- SnSrSb<sub>2</sub>O<sub>8</sub> in C2/m, No. 12: r2SCAN formation energy per atom -1.80 eV per atom
- Cu<sub>3</sub>SrGe<sub>4</sub>O<sub>12</sub> in Im-3, No. 204: revTPSS (remark: doubtful: it includes the strain energy of another functional's geometry) formation energy per atom -1.45 eV per atom
- chromium titanium vanadium nitride (Cr<sub>2</sub>TiVN<sub>4</sub>) in Cm, No. 8: PET-OMat-S (machine-learned potential) formation energy per atom -0.93 eV per atom
- Al<sub>2</sub>CdGeO<sub>6</sub> in P-3m1, No. 164: r2SCAN+D3(BJ) formation energy per atom -2.27 eV per atom
- InBi<sub>2</sub>Se<sub>4</sub>Cl in C2/m, No. 12: r2SCAN (remark: doubtful: it relaxed to a cell whose proportions differ from the given one's by over 8%) formation energy per atom -0.63 eV per atom
- C7H3F2N in P21/m: r2SCAN+D3(BJ) formation energy per atom -0.28 eV per atom
- hafnium chromium nitride (Hf<sub>5</sub>Cr<sub>2</sub>N<sub>3</sub>) in R-3m, No. 166: PBEsol formation energy per atom -0.93 eV per atom
- LiNbO3-type ZnSnO3 in R3c: SevenNet-0 (machine-learned potential) formation energy per atom -1.56 eV per atom
- Mg<sub>2</sub>SiO<sub>4</sub> in I4/mmm, No. 139: MACE-MPA-0 (machine-learned potential) formation energy per atom -2.59 eV per atom [measured: Mg2SiO4 (forsterite, Pnma): formation enthalpy -2174.4 kJ/mol (298 K, assessed for consistency with phase equilibria)]
- Zr4Ag3Au5 in I4mm: MACE-MPA-0 (machine-learned potential) formation energy per atom -0.27 eV per atom
- beryllium zinc telluride (BeZnTe<sub>2</sub>) in I-42d, No. 122: MACE-MPA-0 (machine-learned potential) formation energy per atom -0.44 eV per atom
- intermetallic CaY<sub>3</sub>In<sub>8</sub> in R3m, No. 160: WC (remark: doubtful: it includes the strain energy of another functional's geometry) formation energy per atom -0.41 eV per atom
- ordered Ba<sub>0.5</sub>Sr<sub>0.5</sub>Tl<sub>2</sub>Se<sub>2</sub> in P2/m, No. 10: N12 (remark: doubtful: it includes the strain energy of another functional's geometry) formation energy per atom -0.92 eV per atom
- scandium indium telluride (ScInTe<sub>3</sub>) in Cmc2<sub>1</sub>, No. 36: r2SCAN+D3(BJ) formation energy per atom -0.92 eV per atom
- Ti<sub>4</sub>Te<sub>3</sub>SeH<sub>4</sub>I<sub>4</sub> in R3m, No. 160: SCAN+rVV10 (remark: doubtful: it includes the strain energy of another functional's geometry) formation energy per atom -0.77 eV per atom
- intermetallic LiCu<sub>3</sub> in Pm-3m, No. 221: HSE06 formation energy per atom -0.02 eV per atom
- intermetallic Ru<sub>7</sub>Co in Fm-3m, No. 225: optB86b-vdW formation energy per atom 0.14 eV per atom
- AlGa<sub>2</sub>NAs<sub>2</sub> in P3m1, No. 156: LDA (remark: doubtful: it includes the strain energy of another functional's geometry) formation energy per atom -0.23 eV per atom
- zirconium gold antimonide (ZrAuSb) in Pnma, No. 62: PBEsol formation energy per atom -0.49 eV per atom
- potassium strontium antimonide (KSrSb) in P4/nmm, No. 129: HSE06 formation energy per atom -0.85 eV per atom
- cadmium tin arsenide (CdSnAs<sub>2</sub>) in Ama2, No. 40: MS-PBEl (remark: doubtful: it includes the strain energy of another functional's geometry) formation energy per atom -0.09 eV per atom [measured: CdSnAs2 (I-42d): formation enthalpy -60.7 kJ/mol]
- intermetallic Co<sub>2</sub>PtCu<sub>2</sub>Al<sub>3</sub> in Pmm2, No. 25: r2SCAN (remark: doubtful: it includes the strain energy of another functional's geometry) formation energy per atom -0.35 eV per atom
- NaIBr in Cm, No. 8: PBEsol formation energy per atom -1.09 eV per atom
- PtPd5Ni6 in Pmm2: MACE-MPA-0 (machine-learned potential) formation energy per atom 0.04 eV per atom